DFT results

## aqueous oxidation of the Ge-Ge bond of GeH3-GeH3 (a cluster model of germanium) by ClO⁻, oxidation by a one-step mechanism, 1 mol dm⁻³ etchant, 3 explicit water molecules added
B3LYP-D4/C-PCM results
remark: this method missed its lab check; only the oxidant's O transfer was searched, and its Cl transfer may be much faster; ωB97M-V's barriers for Ge and SiGe are far above those from measured etch rates
ΔG(lower → upper point) at T = 25 °C using the barrier-determining pair from ωB97M-V: 112.0 kJ/mol

## Si–Si cleavage step in silicon wet etching by aqueous OH⁻ with N(CH3)4⁺ (cluster model SiH2(OH)-SiH3), 3 additional explicit water molecules, 1 M preassociated etchant, associative pathway
B3LYP-D4/C-PCM results
remark: this method missed its lab check
ΔG(lower → upper point) at T = 25 °C using the barrier-determining pair from ωB97M-V: 66.6 kJ/mol

## the aqueous cleavage of the Zr-O bond of ZrF3-OZr(OH)3 (a cluster model of ZrO2) by acid hydrolysis with H3O⁺, 3 further explicit waters, etchant at 1 mol/L, hydrolysis
B3LYP-D4/C-PCM results
remark: this method missed its lab check; the metal has fewer neighbors than in many solids, so may react far more easily than its film; the metal may hold too few waters; ωB97M-V's barriers on metals are below measured ones; forms with a further bridge, which can be much lower, were left out
ΔG(lower → upper point) at T = 25 °C using the barrier-determining pair from ωB97M-V: 54.2 kJ/mol

## the aqueous cleavage of the Si-C bond of Si(OH)F2-CH3 (a cluster model of a low-k organosilicate) by HF with H3O⁺, 3 further explicit waters, etchant at 1 mol/L, its parts already together, associative path
B3LYP-D4/C-PCM results
remark: this method missed its lab check
ΔG(lower → upper point) at T = 25 °C using the barrier-determining pair from ωB97M-V: 163.7 kJ/mol

## aqueous cleavage of the Ge-H bond of GeH2(GeH3)-H (a cluster model of germanium) by F⁻ with NH4⁺, extra explicit H2O: 3, etchant: 1 mol/L, preassociated, pathway: direct, no adduct
B3LYP-D4/C-PCM results
remark: this method missed its lab check; ωB97M-V's barriers for Ge and SiGe are far above those from measured etch rates
ΔG(lower → upper point) at T = 25 °C using the barrier-determining pair from ωB97M-V: 149.7 kJ/mol

## the aqueous oxidation of the Si-Si bond of Si(SiH3)F2-SiH3 (a cluster model of silicon) by H2O2, 4 further explicit waters, etchant at 1 mol/L, multistep oxidation
B3LYP-D4/C-PCM results
remark: this method missed its lab check
ΔG(lower → upper point) at T = 25 °C using the barrier-determining pair from ωB97M-V: 49.4 kJ/mol

## aqueous Si-O scission with H3PO4 as the etching species (SiH2(GeH3)-OH cluster for SiGe), microsolvated by 3 additional H2O, c(etchant) = 1 mol/L, direct path without an adduct
B3LYP-D4/C-PCM results
remark: this method missed its lab check
ΔG(lower → upper point) at T = 25 °C using the barrier-determining pair from ωB97M-V: 64.9 kJ/mol

## the aqueous cleavage of the Si-O bond of Si(CH3)2(OH)-OSi(OH)3 (a cluster model of a low-k organosilicate) by H2PO4⁻, 3 further explicit waters, etchant at 1 mol/L, associative path
B3LYP-D4/C-PCM results
remark: this method missed its lab check; a lower path may exist
ΔG(lower → upper point) at T = 25 °C using the barrier-determining pair from ωB97M-V: 117.2 kJ/mol

## Si-H bond cleavage in Si(SiH3)3-H (Si cluster model) by aqueous HF, 2 added explicit waters, c(etchant) = 1 mol/L, along the associative path
B3LYP-D4/C-PCM results
remark: this method missed its lab check
ΔG(lower → upper point) at T = 25 °C using the barrier-determining pair from ωB97M-V: 151.4 kJ/mol

## cleavage of the Si-H bond of SiH(GeH3)2-H (a cluster model of SiGe) by F⁻ with NH4⁺ in aqueous solution, 3 additional explicit water molecules, 1 M preassociated etchant, associative pathway
B3LYP-D4/C-PCM results
remark: this method missed its lab check
ΔG(lower → upper point) at T = 25 °C using the barrier-determining pair from ωB97M-V: 112.7 kJ/mol

## the aqueous cleavage of the Si-N bond of Si(NH2)3-N(CH3)SiH3 (a cluster model of SiCN) by H3PO4, 3 further explicit waters, etchant at 1 mol/L, associative path
B3LYP-D4/C-PCM results
remark: this method missed its lab check; probably overstates the barrier, as another protonated group would leave first; ωB97M-V's Si-N barriers are far below those from measured etch rates
ΔG(lower → upper point) at T = 25 °C using the barrier-determining pair from ωB97M-V: 34.5 kJ/mol

## the aqueous cleavage of the Si-N bond of SiF3-NHSiF3 (a cluster model of silicon nitride) by water, 3 further explicit waters, in pure water, associative path
B3LYP-D4/C-PCM results
remark: this method missed its lab check; ωB97M-V's Si-N barriers are far below those from measured etch rates
ΔG(lower → upper point) at T = 25 °C using the barrier-determining pair from ωB97M-V: 38.4 kJ/mol

## aqueous Al-N scission with H3PO4 as the etching species (Al(OH)2(H2O)-NH2 cluster for AlN), 3 additional explicit water molecules, 1 M etchant, pathway in which the metal first binds the incoming group
B3LYP-D4/C-PCM results
remark: this method missed its lab check; the metal has fewer neighbors than in many solids, so may react far more easily than its film; the metal may hold too few waters; ωB97M-V's barriers on metals are below measured ones
ΔG(lower → upper point) at T = 25 °C using the barrier-determining pair from ωB97M-V: 35.5 kJ/mol

## HCl-assisted H2O2 oxidation of the Si-Si bond of the Si model cluster SiH(OH)2-SiH3 in aqueous solution, 3 extra explicit H2O, preassociated etchant at 1 mol/L, multistep oxidation
B3LYP-D4/C-PCM results
remark: this method missed its lab check
ΔG(lower → upper point) at T = 25 °C using the barrier-determining pair from ωB97M-V: 72.1 kJ/mol

## HCl-assisted H2O2 oxidation of the Si-Si bond of the Si model cluster SiH(SiH3)(OH)-SiH3 in aqueous solution, 3 extra explicit H2O, preassociated etchant at 1 mol/L, multistep oxidation
B3LYP-D4/C-PCM results
remark: this method missed its lab check
ΔG(lower → upper point) at T = 25 °C using the barrier-determining pair from ωB97M-V: 92.4 kJ/mol

## the aqueous cleavage of the Si-O bond of Si(OH)F2-OSiH3 (a cluster model of SiO2) by H3PO4, 4 further explicit waters, etchant at 1 mol/L, associative path
B3LYP-D4/C-PCM results
remark: this method missed its lab check
ΔG(lower → upper point) at T = 25 °C using the barrier-determining pair from ωB97M-V: 42.1 kJ/mol